{"formula": "Ni substituting for Ru at the Σ5 (210)[001] symmetric tilt grain boundary in RuAl with the CsCl structure", "case": "A = 1.19 nm² per solute", "xc": "PBEsol", "remark": "not checked against measurements", "E_seg at the most stable segregation site, relative to a substitutional site in bulk RuAl (negative if bound) [eV]": 0.05}
{"formula": "sulfur substituted for ruthenium at the coincidence interface of RuAl(110) and oxygen-terminated alpha-quartz SiO2(0001)", "case": "Γ = 1/1.26 atoms/nm², 10:6 interface supercell, twisted by 0°, SiO2 lattice strained 1.1% and -1%", "xc": "r2SCAN", "remark": "not checked against measurements; an idealized interface, with no sites tried inside the SiO2; the partner has distorted; may not be fully relaxed; the host has moments that may be an artifact; the interface was relaxed in a higher electronic state", "E_seg at the most stable segregation site, relative to a substitutional site in bulk RuAl (negative if bound) [eV]": -3.77}
{"formula": "tungsten on Ru sites in the RuAl(110) / N-terminated TiN(111) coincidence interface", "case": "Γ = 1/1.64 atoms/nm², 13:21 interface supercell, twisted by 11.3°, TiN lattice strained 1.7% and -1.2%", "xc": "r2SCAN", "remark": "not checked against measurements; an idealized interface, with no sites tried inside the TiN", "E_seg at the most stable segregation site, relative to a substitutional site in bulk RuAl (negative if bound) [eV]": -1.21}
{"formula": "Si substituting for Ru at the coincidence interface of RuAl(110) with Ta-terminated WC-type TaN(0001)", "case": "substituting on the most open Ru site, one solute atom per 1.51 nm², matched at 6:10 surface cells, rotated by 24.7°, TaN strained by 1.6% and -0.5%", "xc": "r2SCAN", "remark": "not checked against measurements; an idealized interface, with no sites tried inside the TaN; a lower, rearranged form isn't counted", "E_seg relative to a substitutional site in bulk RuAl (negative if bound) [eV]": -0.05}